| Compound | Symmetry | System | Method | Remark | Magnetic moment per atom [μB per atom] | measured |
|---|---|---|---|---|---|---|
| FeCo3Pd2 | P2/m | - | PBEsol+SOC | - | 1.43 | - |
| L12 Mn3Ge | Pm-3m | - | PBEsol+SOC | - | 1.78 | Mn3Ge (D0_22, I4/mmm): saturation moment per atom = 0.23 μB (298 K, composition Mn3.4Ge) |
| NiPdIn₂ | P4/mmm | on the lattice of Mg2PdNi | vdW-DF2 | doubtful: it relaxed to a cell whose proportions differ from the given one's by over 8% | 0.00 | - |
| γ′-Co₄N | - | - | HSE06 | - | 1.42 | - |